Task: estimate the PBEsol result for the (11-20) surface of InGaAlP3 (P3m1) (4.0 Å film).
Answer: electron affinity 3.79 eV

Q: What does PBE+D3(BJ) give for ZnGeO3 ilmenite?
A: The calculated widest gap near the Fermi level is 2.150 eV and the calculated gap between filled and empty levels is 2.150 eV.

Q: What does PBEsol give for Y2Sc3N5 (Immm)?
A: The calculated gap between filled and empty levels is 0.000 eV.

Task: estimate the HSE06@PBE result for a 2D form of Ge4SSeTe2 (Pm, No. 6) (2 layers).
Answer: calculated band gap 0.70 eV